* monoclinic Sr2ScSbO6 (P2_1/c, no. 14): r2SCAN mean static permittivity 18.8, mean polar phonon 66 meV, mean phonon 41 meV [experiment: Sr2ScSbO6 (tetragonal): static permittivity = 12.5 (at 1 MHz)]
* monoclinic indium sulfide (Cc, no. 9): r2SCAN mean static permittivity 10.0, mean polar phonon 28 meV, mean phonon 24 meV [experiment: In2S3 (β, I41/amd): static permittivity = 13.5 (300 K, n-type)]
* chalcopyrite CdGeP2 (I-42d): r2SCAN mean static permittivity 13.2, mean polar phonon 38 meV, mean phonon 27 meV [experiment: static permittivity = 12.02 (chalcopyrite)]
* cubic Zn8TeSe7 (F-43m, no. 216): r2SCAN mean static permittivity 9.8, mean polar phonon 30 meV, mean phonon 18 meV
* rhombohedral aluminum carbide (R-3m, no. 166): r2SCAN mean static permittivity 15.8, mean polar phonon 87 meV, mean phonon 59 meV
* CuBS2 (I-42d): r2SCAN mean static permittivity 9.1, mean polar phonon 68 meV, mean phonon 42 meV
* Sn3GeO8 (Immm): r2SCAN mean static permittivity 12.0, mean polar phonon 74 meV, mean phonon 50 meV
* YAl3N4 (Cm): r2SCAN mean static permittivity 10.2, mean polar phonon 94 meV, mean phonon 56 meV
* wurtzite-stannite Cu2HgGeS4 (Pmn2_1, no. 31): r2SCAN mean static permittivity 14.1, mean polar phonon 22 meV, mean phonon 24 meV
* tetragonal barium molybdate: r2SCAN mean static permittivity 9.4, mean polar phonon 40 meV, mean phonon 42 meV [experiment: static permittivity = 9.3 (ceramic, microwave frequency)]
* wurtzite-stannite CZTS: r2SCAN mean static permittivity 11.1, mean polar phonon 36 meV, mean phonon 24 meV
* CuAu-ordered InGaP2 (P-4m2, no. 115): r2SCAN mean static permittivity 12.3, mean polar phonon 44 meV, mean phonon 28 meV
* tetragonal germanium disulfide (I-42d, no. 122): r2SCAN mean static permittivity 8.1, mean polar phonon 35 meV, mean phonon 29 meV
* nowackiite (Cu6Zn3As4S12): r2SCAN mean static permittivity 12.2, mean polar phonon 34 meV, mean phonon 25 meV
* geikielite (magnesium titanate) (R-3, no. 148): r2SCAN mean static permittivity 17.5, mean polar phonon 89 meV, mean phonon 50 meV [experiment: static permittivity = 16 (microwave circulator material)]
* scheelite-type LiBiF4: r2SCAN mean static permittivity 16.0, mean polar phonon 52 meV, mean phonon 31 meV